* SrSiO3 (space group Pm-3m), neutral O vacancy, 40-atom cell: HSE06@PBE (remark: doubtful) theoretical largest energy gap near the Fermi level 2.228 eV
* rhombohedral barium titanium oxide, La_Ba, doped with 25% lanthanum: rSCAN theoretical largest energy gap near the Fermi level 2.546 eV, theoretical E_LUMO − E_HOMO 0.000 eV [measured: BaTiO3 (P4mm): band gap 3.3 eV (n-type)]
* SrCaTi2O6 (space group I-42m), neutral Li interstitial, 40-atom cell: GGA-PBEsol theoretical largest energy gap near the Fermi level 2.336 eV, theoretical E_LUMO − E_HOMO 0.000 eV
* CdPtF₆ (space group R3̄, no. 148): B3LYP theoretical largest energy gap near the Fermi level 4.625 eV, theoretical E_LUMO − E_HOMO 4.625 eV
* antiperovskite Ca3SnO (space group Pm-3m), neutral Sn vacancy, 35-atom cell: PW91 theoretical largest energy gap near the Fermi level 0.439 eV, theoretical E_LUMO − E_HOMO 0.000 eV
* ordered Ge₂.₅Si₀.₅N₄ (space group I4̄, no. 82), neutral Oᵢ, cell size N_atoms = 28: DFT-LDA theoretical largest energy gap near the Fermi level 1.989 eV, theoretical E_LUMO − E_HOMO 1.989 eV
* rock-salt silver(I) chloride, neutral V_Cl, cell size N_atoms = 32: RPBE theoretical largest energy gap near the Fermi level 1.706 eV, theoretical E_LUMO − E_HOMO 0.000 eV [measured: undoped AgCl (Fm-3m): band gap 3.25 eV (indirect)]
* Na₂AgCuO₄ (space group P1̄, no. 2): revPBE+D3 theoretical largest energy gap near the Fermi level 0.369 eV, theoretical E_LUMO − E_HOMO 0.369 eV
* YGaAl₆N₈ (space group Pm, no. 6), neutral Ga_Al (site 1 of 6), cell size N_atoms = 32: PBE0@PBE theoretical largest energy gap near the Fermi level 4.680 eV, theoretical E_LUMO − E_HOMO 4.680 eV
* ordered Ga₀.₅Al₀.₅As (space group R3m, no. 160), neutral As_Ga (site 2 of 2), cell size N_atoms = 32: HSE06 hybrid DFT theoretical largest energy gap near the Fermi level 0.355 eV, theoretical E_LUMO − E_HOMO 0.355 eV, net μ_spin per cell 0.000 μB, largest atomic spin magnetic moment 0.000 μB
* Ga3AlP4 (space group Pmm2), neutral Al vacancy, 32-atom cell: GGA-PBE (remark: doubtful: the moment doesn't fit the electron count, so bands are partly filled on this k-mesh) theoretical largest energy gap near the Fermi level 1.306 eV, theoretical E_LUMO − E_HOMO 0.000 eV
* ordered InSb₀.₇₅As₀.₂₅ (space group P4̄3m, no. 215), N_As, on 1 of 4 sublattice sites: LAK theoretical largest energy gap near the Fermi level 0.261 eV, theoretical E_LUMO − E_HOMO 0.000 eV
* Mg2ZnO3 (space group P-3m1), neutral Mg-on-Zn antisite, under +1.2% of biaxial strain in the (0001) plane ({111} on the underlying cubic axes), 24-atom cell: GGA-PBEsol theoretical largest energy gap near the Fermi level 3.433 eV, theoretical E_LUMO − E_HOMO 3.433 eV
* Y₂LuScO₆ (space group P3m1, no. 156): GGA-PBE theoretical largest energy gap near the Fermi level 3.631 eV, theoretical E_LUMO − E_HOMO 3.631 eV
* SbSeBr (antimony selenide bromide) (space group Pnma, no. 62), I_Br, on 1 of 8 sublattice sites: HSE06@PBE theoretical largest energy gap near the Fermi level 1.875 eV, theoretical E_LUMO − E_HOMO 1.875 eV [measured: undoped SbSeBr (Pnma): band gap 1.92 eV (single crystal, photoconductivity spectrum)]
* Pb₂ZrTiO₆ (lead zirconate titanate 50/50) (space group P4mm, no. 99): GGA-PBEsol theoretical largest energy gap near the Fermi level 2.345 eV, theoretical E_LUMO − E_HOMO 2.345 eV
* Ge2SiN4 (space group I-42d): HSE06@PBE theoretical largest energy gap near the Fermi level 4.144 eV, theoretical E_LUMO − E_HOMO 4.144 eV
* ordered AlP₀.₅As₀.₅ (space group P4̄m2, no. 115), neutral P_As, cell size N_atoms = 32: WC theoretical largest energy gap near the Fermi level 1.168 eV, theoretical E_LUMO − E_HOMO 1.168 eV
* AgCu₃Cl₂Br₂ (space group Pm, no. 6): GGA-PBEsol theoretical largest energy gap near the Fermi level 0.359 eV, theoretical E_LUMO − E_HOMO 0.359 eV
* YSc₃AlN₅ (space group Cm, no. 8), O_N (next to 4 Sc and 2 Y), on 1 of 15 sublattice sites: GGA-PBEsol theoretical largest energy gap near the Fermi level 0.298 eV, theoretical E_LUMO − E_HOMO 0.000 eV
* Bi₃SbS₃Te₃, freestanding sheet: GGA-PBE theoretical largest energy gap near the Fermi level 0.798 eV, theoretical E_LUMO − E_HOMO 0.798 eV
* rock-salt CaS (space group Fm-3m): r2SCAN0+D4 theoretical largest energy gap near the Fermi level 4.316 eV, theoretical E_LUMO − E_HOMO 4.316 eV [measured: band gap 4.41 eV]
* CsICl₂ (caesium dichloroiodide) (space group R3̄m, no. 166): HSE06@PBE theoretical largest energy gap near the Fermi level 3.178 eV, theoretical E_LUMO − E_HOMO 3.178 eV
* tetragonal lead titanium oxide, P_O (next to 2 Ti), biaxial ε∥ = +2% on (001), 4.17% P: B3LYP (remark: doubtful) theoretical largest energy gap near the Fermi level 1.174 eV
* Sb2Se2Te, neutral Se vacancy (3-fold site) in a sheet, under -1.5% of biaxial strain in its plane, 35-atom cell: WC theoretical largest energy gap near the Fermi level 0.486 eV, theoretical E_LUMO − E_HOMO 0.486 eV
* Ge₂CO₂ (space group I4̄m2, no. 119): vdW-DF-cx theoretical largest energy gap near the Fermi level 1.332 eV, theoretical E_LUMO − E_HOMO 1.332 eV
* zinc-blende Si₀.₅Sn₀.₅, neutral Snᵢ, cell size N_atoms = 32: HSEsol theoretical largest energy gap near the Fermi level 0.369 eV, theoretical E_LUMO − E_HOMO 0.369 eV
* ZnCdGaAl₃O₈ (space group R3m, no. 160), neutral Fᵢ, cell size N_atoms = 28: GGA-PBEsol theoretical largest energy gap near the Fermi level 1.842 eV, theoretical E_LUMO − E_HOMO 0.690 eV
* CdHgZn₂S₄ (space group P3m1, no. 156): HSEsol theoretical largest energy gap near the Fermi level 1.671 eV, theoretical E_LUMO − E_HOMO 1.671 eV
* La₂Sn₂O₇ (lanthanum stannate) (space group Fd3̄m, no. 227), neutral V_O (next to 4 La), cell size N_atoms = 44: GGA-PBEsol theoretical largest energy gap near the Fermi level 2.653 eV, theoretical E_LUMO − E_HOMO 0.000 eV [measured: undoped La2Sn2O7 (pyrochlore, Fd-3m): band gap 4.5 eV]
* MgInAlO₄ (space group Imma, no. 74): HSE06@PBE theoretical largest energy gap near the Fermi level 4.297 eV, theoretical E_LUMO − E_HOMO 4.297 eV
* Mg3Cd2ZnSe6 (space group Cm), P substituting for Se (site 5 of 6), 16.7% P: HSE03 theoretical largest energy gap near the Fermi level 1.944 eV, theoretical E_LUMO − E_HOMO 0.000 eV